DFT results

With transition-state theory on optB88-vdW//r2SCAN+rVV10 (no better than guessing on published processes), we obtain for the initial uptake of HfCl4 after the inhibitor benzenethiol (100 Pa; a full layer wherever it stays) on pair of bare W(110) and, as its reference, amorphous SiO2 with 4.1 OH/nm² (gas-phase precursor at a pressure of 10 Pa) (remark: r2SCAN+rVV10 missed its lab check on sticking probabilities; first steps on ideal surfaces, not a film's selectivity; one patch of a glass that a learned potential made; the limits are for a further step that takes 1 s or no time; the slab has a lower form; this approach missed its lab check on selectivity; uptake on W(110) may be too high) a lower limit of the common logarithm of the W(110)-to-SiO2 uptake-rate ratio at 150 °C of -6.9, a lower limit of the common logarithm of the W(110)-to-SiO2 uptake-rate ratio at 250 °C of -9.0, a lower limit of the common logarithm of the W(110)-to-SiO2 uptake-rate ratio at 350 °C of -10.3, an upper end of the range of log10(rate on W(110) / rate on SiO2) for uptake at 150 °C of 0.0, an upper end of the range of log10(rate on W(110) / rate on SiO2) for uptake at 250 °C of 0.0 and an upper end of the range of log10(rate on W(110) / rate on SiO2) for uptake at 350 °C of 0.1.